Simulation summary

Task: estimate the LAK on r²SCAN geometries result for an O atom (bonded to 4 Zn; 2.72 Å from the defect) at an O vacancy with one H 2.9 Å away (charge -1; as H on metal; the missing O was bonded to 4 Zn; the metals nearest to the vacant site are Zn at 1.5 Å, Zn at 1.6 Å, Zn at 1.8 Å, Zn at 2.3 Å and Zn at 3.2 Å) in amorphous ternary oxide containing indium and zinc in a mole ratio of 1 to 2 (remark: such values missed their lab check; a learned potential made the glass; it may ionize in a larger cell; metals trap two of the electrons, and in HSE06 such forms are almost never as stable as charge +1).
Answer: quadrupole coupling C_Q of ¹⁷O -2.29 MHz

Task: estimate the TASK result for a Ge dangling bond (backed by two Si and one Ge) with added F near the interface of SiO2 on relaxed Si0.75Ge0.25(001) (0.9 Å into the Si0.75Ge0.25 from interface 1) (remark: one site in one model; shallow levels aren't counted; a lower structure may be missing).
Answer: stable charge across the gap of Si0.75Ge0.25 0.00 e

Q: What does HSE06 ΔSCF on r²SCAN geometries give for an In atom (neighbours O at 2.10, 2.11, 2.16, 2.25 and 2.31 Å; H at 2.02 Å; nearest metal In at 3.23 Å; 2.02 Å from the defect) at an O vacancy holding one H (charge +1; as H on metal; the missing O was bonded to 4 In; nearest metals In at 2.1 Å, In at 2.2 Å, In at 2.2 Å, In at 2.4 Å and In at 3.8 Å) in amorphous ternary oxide containing indium and zinc in a mole ratio of 5 to 1 (remark: not checked against measurements; a learned potential made the glass; includes a lasting rearrangement of the glass; without the cell's charged background, about 0.2 eV higher per unit of positive charge)?
A: The core-level In 3d binding-energy shift (relative to its element's mean in the defect-free film) is 0.00 eV.

Q: What does r²SCAN give for a Ga atom (bonded to 4 O; to 5 O without the defect; 3.71 Å from the defect) at an O vacancy holding two H (charge 0; as two H on metals; the missing O was bonded to 3 In and 1 Ga; nearest metals Ga at 1.9 Å, In at 2.3 Å, In at 2.4 Å, In at 2.8 Å and Zn at 3.3 Å) in InGaZnO4 in a low-density amorphous state at 5.53 g/cm³ (remark: such values missed their lab check; a learned potential made the glass; includes a lasting rearrangement of the glass)?
A: The quadrupole coupling C_Q of ⁷¹Ga is 14.5 MHz and the field-gradient asymmetry η is 0.64.

Q: What does RPBE give for H diffusion along the coherent interface of Ir(111) with Ru(0001) (matched at 1:1 surface cells, rotated by 0°, Ru strained by 0.5% and 0.5%) (remark: the same calculation in r2SCAN missed its lab check; an idealized interface; the defect probably lies lower away from the interface)?
A: The activation energy including any defect formation (along [-101]) is 0.37 eV, the activation energy including any defect formation (along [1-21]) is 0.37 eV, the activation energy in the easiest direction minus the bulk's is 0.06 eV and the activation energy in the easiest direction minus the bulk's, plus the segregation energy is -0.27 eV.

Q: What does harmonic transition-state theory on optB88-vdW//rev-vdW-DF2 give for decomposition of adsorbed RhCl(PF₃)₂ to adsorbed RhCl(PF₃) and adsorbed PF₃ on Rh(211) with 11.2 preadsorbed B atoms per nm² (cell cross-section 1.78 nm^2) (remark: the same calculation in rev-vdW-DF2 missed its lab check on clean surfaces' barriers; the surface itself rearranges; may be too fast, as any rise to the separated fragments isn't counted)?
A: The log10 of the reaction probability per collision from the gas (300 °C) is 0.0.

Task: estimate the r²SCAN+rVV10 result for zinc-blende-phase Zn0.67Mg0.33O alloyed with S on 4.17% of the anion sublattice (fully relaxed Zn32Mg16O46S2 supercell, one special quasi-random structure).
Answer: volume per cation site 23.92 Å³

Task: estimate the PBEsol result for a cluster of 3 Sn atoms on the bare TiC(100) surface (lowest-energy structure found, unreacted with the surface) (remark: the same calculation in r2SCAN+rVV10 missed its lab check).
Answer: binding energy per atom against isolated adatoms (positive if bound) 0.82 eV and energy to detach one atom as an isolated adatom 1.20 eV

Task: estimate the DD-RSH-CAM result for the point defect Ge_As in cubic ordered In0.25Al0.75As (P-43m) (chemically ordered alloy) (remark: not converged with the cell's size; a charge may not be stable; this method missed its lab check).
Answer: transition level above valence band (+1/0) 0.09 eV and transition level below conduction band (+1/0) 2.17 eV

Q: What does harmonic transition-state theory on optB88-vdW//rev-vdW-DF2 give for NH2* → NH* + H* over Mo(321) with a NH precoverage of 14.4 per nm² (1.11 nm² of surface per periodic cell) (remark: the same calculation in rev-vdW-DF2 missed its lab check on clean surfaces' barriers; the barrier may be too high, as the path starts above the reactants' lowest state; the layer rearranges into a higher form than its reference, and a lower one may exist; the search may have missed a lower arrangement of the layer)?
A: The log10 of the forward rate constant in s⁻¹ (200 °C) is -4.6, the log10 of the forward rate constant in s⁻¹ (300 °C) is -1.5, the log10 of the forward rate constant in s⁻¹ (400 °C) is 0.6 and the log10 of the backward rate constant in s⁻¹ (300 °C, per site at unit coverages) is -1.6.

Task: estimate the r²SCAN result for substitutional Be on the W site in amorphous WSi2 (average over sites) (remark: not checked against measurements; a learned potential made the glass; sites were chosen for an easy hop of the host's atom).
Answer: barrier to hop into a neighbouring W vacancy 0.72 eV

Q: What does HSE06 give for B_Si-B_Si in sinoite (disilicon dinitride oxide) (charge -1, spin 1/2, about C1 symmetry, nucleus: N with 1 B at 1.59 Å and 2 Si at 1.71 to 1.73 Å, 2.64 Å from the atom with the most spin)?
A: The isotropic ¹⁴N hyperfine coupling a is 6.15 MHz, the axial ¹⁴N hyperfine coupling b (A∥ = a + 2b) is 1.80 MHz, the quadrupole coupling eQVzz/h of ¹⁴N is -2.56 MHz, the field-gradient asymmetry η is 0.36, the net spin on the atom (in its Voronoi cell) is 0.032 electrons and the net s spin on the atom (in its PAW sphere) is 0.003 electrons.

Q: What does r²SCAN with HSE06 band edges give for Au on Al's site in Al7BN8 (Cm) (an ordered alloy, on the 4b site with 4 N neighbours at a mean 1.90 Å) (remark: a charge may not be stable; such peaks were too low in GaN)?
A: The emission peak if radiative (hole capture at charge -2) is 1.96 eV.

Task: estimate the PBEsol result for wurtzite GaN with 8.33% Be and 8.33% Zr on the cation sublattice (fully relaxed, one Ga40Be4Zr4N48 SQS, uniform switching through the layered hexagonal (P6_3/mmc) structure) (remark: the same calculation in r2SCAN+rVV10 missed its lab check; real films switch at far lower fields).
Answer: intrinsic coercive field from the path's steepest slope (forward) 27.7 MV/cm and intrinsic coercive field from the path's steepest slope (backward) 28.4 MV/cm

Task: estimate the r²SCAN+rVV10//rev-vdW-DF2 result for the reaction SiCH3* → CH3* + Si* on Si-terminated IrSi(011) (axes b < a < c) precovered with 12.7 Si per nm² (1.57 nm² of surface per periodic cell) (remark: the same calculation in rev-vdW-DF2 missed its lab check on clean surfaces' barriers).
Answer: energy of the transition state less that on the clean surface, both relative to the gas 0.95 eV

Task: estimate the r²SCAN+rVV10 result for the reaction O-H* + Ti(NMe2)4 → O-Ti(NMe2)3* + HNMe2 (first ligand exchange) on 4H-SiC(0001) with 1 ML OH (one per top Si atom) (cell cross-section 0.98 nm² parallel to the surface) (remark: on the hexagonally stacked one of this polytype's two terraces).
Answer: Bader charge of the reacting O atom at the transition state -1.53 e, Bader charge of the reacting H atom at the transition state 0.59 e, Bader charge of the reacting Ti atom at the transition state 2.05 e and Bader charge of the reacting N atom at the transition state -1.20 e